{"compound": "Ca3Fe(SO4)4", "space_group": "Pmm2", "method": "r2SCAN", "formation enthalpy [eV atom⁻¹]": -2.12}
{"compound": "AlThF7", "space_group": "P21", "method": "r2SCAN", "formation enthalpy [eV atom⁻¹]": -4.18}
{"compound": "dipotassium triselenide (K2Se3)", "space_group": "#18", "system": "without spin polarization", "method": "r2SCAN", "formation enthalpy [eV atom⁻¹]": -0.91}
{"compound": "ordered KBr0.5Cl0.5", "space_group": "#227", "method": "HSEsol", "formation enthalpy [eV atom⁻¹]": -1.99}
{"compound": "PdMn3B4", "space_group": "#59", "method": "r2SCAN", "formation enthalpy [eV atom⁻¹]": -0.32}
{"compound": "Ti3HfB4C2", "space_group": "#194", "system": "without spin polarization", "method": "r2SCAN", "formation enthalpy [eV atom⁻¹]": -1.03}
{"compound": "Al3FeO6", "space_group": "#8", "method": "r2SCAN", "formation enthalpy [eV atom⁻¹]": -2.80}
{"compound": "chalcopyrite copper aluminum sulfide", "space_group": "#122", "method": "r2SCAN", "formation enthalpy [eV atom⁻¹]": -0.97}
{"compound": "Ni2Sc2Lu2C5", "space_group": "#25", "method": "r2SCAN", "formation enthalpy [eV atom⁻¹]": -0.53}
{"compound": "Pt3Si", "space_group": "Pnma", "method": "r2SCAN", "formation enthalpy [eV atom⁻¹]": -0.53, "experiment": "Pt3Si (phase not stated): formation enthalpy -211 kJ/mol, or -0.546 eV/atom (298 K)"}
{"compound": "Li9Ni2O4F5", "space_group": "Immm", "method": "r²SCAN+rVV10", "formation enthalpy [eV atom⁻¹]": -2.44}
{"compound": "AlBe3Ti3", "space_group": "#63", "method": "PBE", "formation enthalpy [eV atom⁻¹]": -0.13}
{"compound": "RhSbSe", "space_group": "#198", "method": "r²SCAN+rVV10", "formation enthalpy [eV atom⁻¹]": -0.65}
{"compound": "BaCuMn2O6", "space_group": "C2/m", "method": "PBE", "formation enthalpy [eV atom⁻¹]": -1.75}
{"compound": "Rb3Na2Lu5O10", "space_group": "C2/m", "method": "r2SCAN", "formation enthalpy [eV atom⁻¹]": -2.96}
{"compound": "AsClF4", "space_group": "#63", "method": "r²SCAN+D4", "formation enthalpy [eV atom⁻¹]": -1.93}
{"compound": "PbPd2La5", "space_group": "#140", "method": "r2SCAN", "formation enthalpy [eV atom⁻¹]": -0.66}
{"compound": "Ni5Sr", "space_group": "#191", "method": "r2SCAN", "formation enthalpy [eV atom⁻¹]": 0.02}
{"compound": "Os2SrLi2O7", "space_group": "#139", "method": "r2SCAN", "formation enthalpy [eV atom⁻¹]": -1.81}
{"compound": "PdRuF7", "space_group": "P-1", "method": "r²SCAN+rVV10", "formation enthalpy [eV atom⁻¹]": -1.75}
{"compound": "BeB2ON2", "space_group": "#36", "method": "r2SCAN", "formation enthalpy [eV atom⁻¹]": -1.72}
{"compound": "GdPdPb", "space_group": "P-62m", "method": "r2SCAN", "formation enthalpy [eV atom⁻¹]": -0.78}
{"compound": "CdCu4Zr", "space_group": "#216", "method": "r2SCAN", "formation enthalpy [eV atom⁻¹]": -0.17}
{"compound": "Fe8N7", "space_group": "#166", "method": "r2SCAN", "formation enthalpy [eV atom⁻¹]": -0.07}